First-principles data

When Ag incorporated on the Zn sublattice in tetragonal MgZnSe2 (#115) (alloy with ordered site occupancies) is calculated with r²SCAN+rVV10 with HSE06 band edges + a polaron self-interaction correction (remark: less sure for a partly filled d or f shell; may be too deep; the host's gap may be too narrow; this method missed its lab check), the (0/-1) CTL above the VBM is 1.08 eV and the (0/-1) CTL below the CBM is 1.86 eV.

When the recoil ejection of HfCl from the surface of monoclinic HfO2(-111), OH-terminated with 2.3 terminal and 2.3 bridging groups per nm², where Cl substitutes for OH at 3.1 per nm² (one trajectory at a recoil energy of 24.47 eV, collective outward-normal kick to HfCl including bridging ligands, 6 Hf-O, 1 Hf-Cl and 1 Cl-Hf surface bonds, Hf 2.51 Å below the highest atom, 1.31 nm² cell, 0 K, departing species defined as the kicked atoms and any ligands hanging on them, excluding any that split off) is calculated with r²SCAN molecular dynamics, the peak binding force on the escaping fragment is 5.72 eV/Å and the height of the departing fragment above its starting position at the greatest restoring force is 0.68 angstrom.

When polar orthorhombic (Pca21) HfO2 with Sr on 6.25% of the cation sites and Mo on 6.25% of the cation sites (relaxed lattice parameters and positions (zero stress), one Hf28Sr2Mo2O64 SQS, no configurational averaging) is calculated with r²SCAN+rVV10 (remark: not checked against measurements; uncertain, as one strain is very soft), the K_VRH is 193 GPa and the G_VRH is 103 GPa.

We ran r2SCAN meta-GGA on Bi on La's site in hexagonal La2O3 (P-3m1) (charge 0) (remark: such values missed their lab check, which had only other elements) and found that its average change in lanthanum 3d binding energy from its perfect-crystal value for 3 atoms 3.8 Å from the defect center (initial-state approximation) is 0.04 eV, its La 3d binding energy shift from the defect-free crystal in the initial-state approximation, for one atom 3.9 Å from the defect centre (lower value of 2 site types at this distance) is 0.02 eV and its lanthanum 3d initial-state chemical shift in binding energy, referenced to the perfect lattice and averaged over the 3 atoms in the higher-valued of 2 distinct sets lying 3.9 Å from the centre of the defect is 0.10 eV.

When an extra Ge atom in amorphous Zr2Al2O7 (mean over cells' lowest sites) is calculated with DD-PBE0 on r²SCAN geometries (remark: not checked against measurements; a learned potential made the glass), the (+4/+2) CTL above the VBM is 3.35 eV and the (+2/0) CTL above the VBM is 4.41 eV.

When the 13 non-hydroxyl O atoms (those within 4 Å of the defect) at interstitial H (charge -1; as a hydroxyl; nearest metals Ga at 2.6 Å, Ga at 2.6 Å, Ga at 2.8 Å, Ga at 2.8 Å and In at 3.0 Å) in amorphous In-Ga mixed oxide with a molar In-to-Ga ratio of 1:5 is calculated with r2SCAN meta-GGA (remark: not checked against measurements; a learned potential made the glass; the structure isn't a minimum in HSE06; metals trap two of the electrons, and in HSE06 such forms are almost never as stable as charge +1; includes a lasting rearrangement of the glass; without the cell's charged background, about 0.2 eV higher per unit of positive charge), the initial-state ⟨E_B(defect) − E_B(no defect)⟩ for the O 1s level of the same atoms is 0.15 eV.

We ran r²SCAN-D4//ωB97X-D3(BJ) on gaseous Sc(NHMe)3 (name: tris(methylamido)scandium) (remark: not checked against measurements) and found that its IP_vert is 7.23 eV and its adiabatic ionization potential is 7.27 eV.

When the complex formed by Mg incorporated on the Al sublattice and Y incorporated on the Al sublattice in AlN (aluminum nitride) (charge 0, spin 1/2, about Cs symmetry, nucleus: Al with 4 N at 1.85 to 1.88 Å, 1.87 Å from the atom with the most spin, mean of 2 alike) is calculated with DD-PBE0 on HSE06 geometries, the ²⁷Al nuclear quadrupole coupling constant (NQCC) is -5.21 MHz and the spin density integrated over the atom's Voronoi cell is -0.004 electrons.

We ran LAK on Nb on Hf's site in a stack of monoclinic HfO2(010) between Mo(110) electrodes (2.4 Å from the outermost electrode layer at interface 1, site with 1 Mo + 5 O nearest neighbours, areal density 9.4×10¹³ cm⁻²) (remark: one site in one model; includes another atom's leaving its site; only its sign was checked against measurements) and found that its electron Schottky barrier shift (positive if the effective work function rises) is 0.06 eV.

When the band of the Si-O stretch of OH bonded to Si (the higher in wavenumber of 2 such; one mode per cell) at the reacting site after the step O-Ru(EtCp)* + N2H4 → O-Ru(NHNH2)* + EtCpH (earlier: Ru(EtCp)(dmpd) binds at O-H and loses dmpd as Hdmpd; dmpd = 2,4-dimethylpentadienyl) on low-cristobalite SiO2(101) (single-silanol coverage: 4.9 nm⁻²) (1.6 nm² supercell) is calculated with DFT (PBEsol) (remark: not checked against measurements; the product may have lower forms), the infrared intensity I_⊥ (per cell, field perpendicular to the surface plane) is 4.5 km/mol.

We ran DFT-LDA on (Na, Nb) co-substituted perovskite CaTiO3 (1 Na on Ca sites and 1 Nb on Ti sites per 8 formula units) (P1, one SQS, σ_ij = 0, pseudocubic frame with a ≤ b ≤ c) (remark: not checked against measurements; the perovskite cell's tilts and polarity may come from its cation order; includes local shifts around the defects) and found that its avg. Ti polar shift ∥ a is 0.009 angstrom, its average polar displacement of Ti along b is 0.005 angstrom and its mean polar off-centring of titanium along the c axis is 0.053 angstrom.

When an ordered monolayer of the alcohol C4H10O (R-OH → RO* + ½ H2, R = butyl) on bare Ag(111) substrate (5.56 molecules/nm², 2 per cell) is calculated with rev-vdW-DF2 (remark: not checked against measurements), the monolayer formation energy per molecule from the uncoated substrate and the vapor (negative values favorable) is 0.01 eV, the reaction energy per unit area relative to the uncoated surface and gas-phase molecules (negative = favorable) is 0.1 eV/nm² and the bare-surface work function Φ_0 is 4.77 eV.

When the reaction HF(g) → HF(surface, split or whole) on initially clean (1-102) facet of α-phase Al2O3 with HF adsorbed to a surface density of 1.6 × 10¹⁴ molecules/cm² (surface unit cell of 1.22 nm²) is calculated with rev-vdW-DF2//r²SCAN+rVV10 (remark: not checked against measurements), the mean energy of reaction for building up this coverage from zero is -2.12 eV and the coverage-averaged reaction energy, 0.8 nm⁻² → this coverage is -2.15 eV.

When BP:O (F-43m, [O] = 2.7×10²¹ cm⁻³, 6.25% of the P sublattice) (regular array of uncharged dopant atoms, r2SCAN-optimized cell of the undoped host, site point group 3m, spin-orbit effects omitted) is calculated with HSE06 on r²SCAN geometries (remark: not checked against measurements), the calculated mean height above the valence band edge of the majority-spin impurity band in the forbidden gap is 0.89 eV, the calculated in-gap impurity band minimum above the VBM (majority spin) is 0.74 eV, the calculated in-gap impurity band (IB) upper edge for majority spin (VBM = 0) is 0.96 eV, the occupancy of the majority-spin in-gap impurity band is 100 %, the projection of the spin-up (majority) in-gap impurity band onto the O atom is 7 % and the weight of the majority-spin in-gap impurity band on the neighbors of O is 44 %.

When CdTe:Na (F-43m, N_Na = 4.5×10²⁰ cm⁻³, 3.12% of Cd sites) (uncharged dopants in a regular array, lattice held at its r2SCAN+rVV10 size and shape before doping, -43m symmetry at the dopant) is calculated with r2SCAN meta-GGA (remark: not checked against measurements), the mean NN distance d_NN of Na is 2.927 angstrom, the distance of Na from the ideal lattice position is 0.00 angstrom and the ⟨d_NN⟩ of the replaced atom in the pure host is 2.822 angstrom.

When interstitial Zr in monoclinic ZrO2 (P21/c) (net spin 0 μB at charge 0 and 1 μB at charge -1, in a metastable form at charge 0) is calculated with DD-r²SCAN (remark: a lower electronic state was found; such values missed their lab check), the Franck–Condon relaxation energy in charge state 0 after a vertical transition from charge state -1 is 0.72 eV.

We ran HSE06 ΔSCF on r²SCAN geometries on an In atom (with a share of the trapped electrons; neighbours O at 2.06, 2.16 and 2.19 Å; nearest metal Ga at 2.66 Å; 1.88 Å from the defect) at an O vacancy holding one H (charge -1; as H on metal; the missing O was bonded to 1 In, 1 Ga and 1 Zn; nearest metals Ga at 1.5 Å, In at 1.9 Å, Zn at 2.4 Å, Ga at 3.4 Å and Ga at 3.6 Å) in In-Ga-Zn oxide (amorphous, 2:1:1 metal atomic ratio) (remark: not checked against measurements; a learned potential made the glass; it may ionize in a larger cell; metals trap two of the electrons, and in HSE06 such forms are almost never as stable as charge +1; without the cell's charged background, about 0.2 eV higher per unit of positive charge) and found that its indium 3d core-level binding energy minus its mean value in the film without defects is -0.56 eV.

When Ni at the Σ3 (112)[1-10] symmetric tilt grain boundary in fcc Rh (substituting for Rh, 1.41 solute atoms per nm²) is calculated with LDA + Landauer transport (remark: the same calculation in r2SCAN missed its lab check on pure metals' clean boundaries; what a magnetic solute adds depends strongly on the functional; the functionals differ on the solute's moment; may not be converged; its magnetic state is unsure), the ΔRA relative to the clean boundary is 0.009 fΩ m², the specific resistance is 0.393 fΩ m², the average probability of electron reflection is 47.4 % and the conductance per area from the Landauer formula is 1.208 ×10¹⁵ S/m².

When In at the Σ13 (510)[001] symmetric tilt grain boundary in fcc Cu (solute concentration at the boundary of 1 atom/0.98 nm²) is calculated with RPBE (remark: only its sign in r2SCAN was checked against measurements), the Δ(2γ_int) per solute atom in the Rice-Wang model, solute in the as-cleaved position (negative = embrittling) is 0.01 eV.

When the etch step (*Si)Si(OH)3 + H2O(g) + NH3(g) → *SiH + NH3(g) + Si(OH)4(g) (H2O breaking the last Si-Si back bond, with NH3 as the proton's relay; once the site has reacted with 2 H2O) on Si(110) with a single hydrogen atom chemisorbed on each first-layer silicon atom (1.25 nm² supercell) is calculated with RPBE//r²SCAN+rVV10 (remark: r2SCAN+rVV10 missed its lab check on barriers; a higher saddle may lie on the way; may include the relief of strain in an etched pit; the saddle covers only a later part of the step; the saddle covers only part of the step), the reverse activation barrier with respect to the adsorbed final state is 2.71 eV.

We ran binary-encounter-Bethe (BEB) theory on G0W0 levels//ωB97X-D3(BJ) on gaseous MgFCl (name: chlorofluoromagnesium) (remark: not checked against measurements) and found that its σ_ion (total, electron impact, 100 eV) is 6.80 Å², its σ_ion (total, electron impact, 200 eV) is 5.43 Å², its σ_ion (total, electron impact, 500 eV) is 3.23 Å² and its σ_ion (total, electron impact, 1000 eV) is 1.96 Å².

We ran DD-RSH-CAM + a hydrogenic model with r²SCAN's band mass on Ge incorporated on the Al sublattice in cubic GaAl3P4 (#215) (alloy with ordered site occupancies) (remark: this method missed its lab check) and found that its (+1/0) CTL above the VBM is 2.31 eV and its (+1/0) CTL below the CBM is 0.15 eV.

Experimentally, ZnSe (F-43m) has a defect level above the valence band of 0.68 eV (for P, acceptor). When P incorporated on the Se sublattice in ZnSe (zinc(II) selenide) (lowest-energy configuration for each charge state) is calculated with DD-r²SCAN (remark: not checked against measurements), the (0/-1) CTL above the VBM is 0.49 eV, the rate of change with pressure of E_T − E_V for the (0/-1) level is -9 meV/GPa and the pressure coefficient of the (0/-1) transition level relative to the conduction band, as depth below the CBM is 79 meV/GPa.

When a recoiling F atom in AlF3 (aluminium fluoride) (176-atom α-AlF3 supercell at 0 K, 2-fold Al-coordinated recoil atom, direction ≈ [-1010] + 3°, 78° to the nearest bond, b = 0.2 Å for the F atom 3.4 Å ahead, one trajectory, T_recoil = 20.6 eV) is calculated with r2SCAN meta-GGA (remark: not checked against measurements), the total formation energy of the relaxed residual defects is 5.49 eV.